Calculations on P on O's site in alpha-NbO2 (I41/a) (on the 16f site with 3 Nb neighbours at a mean 2.04 Å, in the growth that favours it most, with chemical potentials relative to the elements of -0.87 eV for P and -3.52 eV for O) with r²SCAN with HSE06 band edges (remark: a lower state may be missing; not checked against measurements) yield a formation energy in the +1 charge state with the Fermi level at the valence band maximum of 2.72 eV, a formation energy in the -1 charge state with the Fermi level at the valence band maximum of 4.76 eV and a defect formation energy at mid-gap of 3.47 eV. Calculations on RuO(EtCp) adsorbed on Ru(10-15) precovered with 11.8 O per nm² (in-plane cell area 1.35 nm²) with RPBE//rev-vdW-DF2 (remark: the same calculation in rev-vdW-DF2 missed its lab check on clean surfaces; the layer rearranges into a higher form than its reference, and a lower one may exist; an adsorbate's ring lies on the surface, and has nearly left its metal; the search may have missed a lower arrangement of the layer; it binds differently on the clean surface) yield a ΔΔE_ads vs. clean surface (positive = weaker binding) of 2.46 eV. With optB88-vdW//rev-vdW-DF2, we obtain for SiHCl2 adsorbed on Si-terminated IrSi(011) (b < a < c) precovered with 5.1 F nm⁻² (in-plane cell area 1.57 nm²) (remark: the same calculation in rev-vdW-DF2 missed its lab check on clean surfaces; an adsorbed state may be short-lived) a ΔΔE_ads vs. clean surface (positive = weaker binding) of 0.23 eV. With G0W0@ωB97X-D3(BJ)//ωB97X-D3(BJ), we obtain for gaseous VBr (name: vanadium monobromide) (remark: not checked against measurements) a binding energy of occupied level 7 counted down from the HOMO, degenerate levels counted once of 10.9 eV and a binding energy of occupied level 8 counted down from the HOMO, degenerate levels counted once of 22.3 eV.